Calculated properties

According to HISS, B2 InLa has a mean density of states in a window of roughly ±0.4 eV centred on E_F of 0.406 states/eV per atom.
At the r2SCAN-L level, the point defect Nb_{Ta} (site 2 of 2) in 6R-tantalum disulfide (doped with 25% niobium) shows a mean density of states in a window of roughly ±0.4 eV centred on E_F of 0.542 states/eV per atom.
According to r2SCAN, WTa₂HfC₄ in R3m has a mean density of states in a window of roughly ±0.4 eV centred on E_F of 0.291 states/eV per atom.
According to r2SCAN, the (112̄0) surface plane of BaLiP in P6₃/mmc (6.7 Å thick film) has an electron affinity χ of 2.46 eV.
At the WC level, the point defect Ni_{Rh} in Al₃RhHf₂ in R3̄m (on 1 of 4 sublattice sites) shows a mean density of states in a window of roughly ±0.4 eV centred on E_F of 0.773 states/eV per atom.
At the PBEsol level, CrIr2Zn in P4/mmm shows an a of 2.721 Å, a cell parameter along the c axis of 7.094 Å, a ρ_calc of 15.86 g/cm³, an average nearest-neighbour interatomic distance of 2.586 Å and a minimum distance between any two atoms of 2.553 Å.
According to r2SCAN, the neutral point defect V_{Mo} (next to 1 Mo and 7 Ta) in Mo₃Ta₁₃ in Amm2 (32-site supercell, μ_Ta at the Ta-rich limit) has an E_form of 3.09 eV.
According to r2SCAN, the (001) surface plane of NiScP in Pnma (14.0 Å thick film) has a surface energy per unit area of 2.06 J/m².
According to HSE06, a neutral Ru-on-Si antisite (site 3 of 3) in Ru3PtPd2Si3 in Pm (36-atom cell) has a mean density of states in a window of roughly ±0.4 eV centred on E_F of 0.439 states/eV per atom.
According to HSE06, Hf₅Te₄ in I4/m has a mean density of states in a window of roughly ±0.4 eV centred on E_F of 0.473 states/eV per atom.
According to PBEsol, BiSnIn₃ in P2₁/m (remark: without LO-TO splitting) has a top zone-centre optical mode of 113 cm^-1.
According to PBEsol, Ga₅AlAg₁₂ in P6̄2m has a mean density of states in a window of roughly ±0.4 eV centred on E_F of 0.301 states/eV per atom and a formation energy referenced to the P6̄2m phases of Ag₂Al and Ag₂Ga of -1.175 meV/atom.
At the PET-OMat-S (machine-learned potential) level, the (101) surface plane of Cr₂LaP₂ in I4/mmm (3.6 Å thick film) shows a surface energy per unit area of 1.41 J/m².
According to PBEsol, Pb₂Pu in I4₁/amd has an a of 4.704 Å and a cell parameter along the c axis of 29.32 Å.
According to r2SCAN+D3(BJ), the neutral point defect Yᵢ in Ru₆YAs₄ in P6̄m2 (33-site supercell) (remark: doubtful: the average over energy may be far from the value at the Fermi level itself, and can even change the other way) has a mean density of states in a window of roughly ±0.4 eV centred on E_F of 0.457 states/eV per atom.
According to LDA, Al₂CuRh in Fm3̄m has a mean density of states in a window of roughly ±0.4 eV centred on E_F of 0.364 states/eV per atom.
According to HISS, Sn₂Ge₃SiN₈ in R3m has a calculated widest gap in the density of states around E_F of 3.471 eV and a calculated electronic gap between occupied and empty levels of 3.471 eV.
At the r2SCAN+D3(BJ) level, BiSbSe₄ in P1̄ shows a formation energy referenced to the C2/m phases of SbSe₂ and BiSe₂ of 0.689 meV/atom.
According to PBEsol, a (001)-cut slab of Sn₄Al (approximately 13 Å thick) has an electron work function of 4.27 eV.
According to PBEsol, the neutral point defect V_{Cu} (next to 8 Cu) in AlCu₉NiRu in P3m1 (pure-element reservoirs, 36-atom supercell) has an E_form of 1.08 eV.
According to r2SCAN, CaTa3O8 in Cm has a volume of 14.4 Å3/atom.
At the r2SCAN+SOC level, a sheet of Hf2TaS4Se2 in C2/m (4 layers) shows an electron work function of 5.20 eV.
According to HSE06, a (110) film of CdZnS2 (about 10 Å thick ({21-30} on the underlying hexagonal axes), with Te for the outermost S) has a calculated direct band gap of 2.282 eV.
At the PBEsol level, ZrNiGeAs in P4/nmm shows a mean density of states in a window of roughly ±0.4 eV centred on E_F of 0.627 states/eV per atom.
According to HSE06, the neutral point defect Geᵢ in Pt₄CaGe₂ in P4₂/mnm (28-site supercell) has a mean density of states in a window of roughly ±0.4 eV centred on E_F of 0.301 states/eV per atom.
According to HSE06, the (110) surface plane of Pt₃Sc₂Ca in P4/mmm (9.2 Å thick film) has a calculated E_gap of 0.00 eV.
At the r2SCAN level, Al3NP2 in P-4m2 shows an a of 3.631 Å and a cell parameter along the c axis of 15.03 Å.
According to vdW-DF3-opt1, Cu₅Pt₂Rh in I4/mmm has a volume of 12.8 Å3/atom.
According to HSE06, the (110) surface plane of barium calcium tungstate in Fm3̄m (8.9 Å thick film) has an electron affinity χ of 2.43 eV.
According to TM, a neutral As vacancy in InAl3As2Sb2 in P-4m2 (32-atom cell, from the pure elements) (remark: doubtful: it includes the strain energy of another functional's geometry) has an E_form of 3.13 eV.
According to r2SCAN, the point defect Pb_{Ag} in silver aluminum telluride in I4̄2d (on 1 of 8 sublattice sites) has an a of 6.496 Å, a cell parameter along the c axis of 12.02 Å, an average of the 4 shortest interatomic distances from the doping site of 3.098 Å and a relative change in mean atomic volume of 3.144 %.
At the MACE-MPA-0+D3(BJ) (machine-learned potential) level, Ga₂In₆Te₃Se₃S₂ in Cm shows a volume of 29.9 Å3/atom.